Simulation summary

Within GGA-PBE, CsZnGaF6 (space group Imma) is found to have a mass density of 4.36 g cm⁻³ and a cohesive energy of 3.89 eV per atom. Within r²SCAN, CsCoFeO₄ (space group No. 82) is found to have a mass density of 3.76 g cm⁻³, a formation energy with respect to competing phases of 28 meV atom⁻¹ and a cohesive energy of 4.58 eV per atom.